Calculated properties

* PbCd$_3$Se$_4$ (I$\bar{4}$2m): HSE06 calculated energy gap 1.8 eV